Formula & Space group & Functional & Result \\
\hline
Hf5Al2C3 & R-3m, rhombohedral & r²SCAN & lowest formation energy of an A_B + B_A antisite defect pair 3.62 eV \\
Ba3Rh7B2 & R-3m, rhombohedral & r²SCAN & E_f -0.35 eV atom⁻¹ \\